Simulation summary

According to HSE06 hybrid DFT, the v_C defect in 4H-SiC (ground-state configuration in each charge state) (remark: not checked against measurements) has a Fermi level above EV at which the stable charge state changes between +1 and 0, for a hydrostatic volume change of -1.5% of 1.737 eV, a Fermi level above EV at which the stable charge state changes between +1 and 0, for a hydrostatic volume change of +1.5% of 1.776 eV, a Fermi level above EV at which the stable charge state changes between +1 and 0, with +2% biaxial strain in the (001) plane of 1.720 eV, a (+1/0) charge transition level above the VBM at -1% strain under uniaxial stress along [100], most favorable defect orientation of 1.615 eV and a (+1/0) charge transition level above the VBM at +1% strain under uniaxial stress along [100], most favorable defect orientation of 1.697 eV.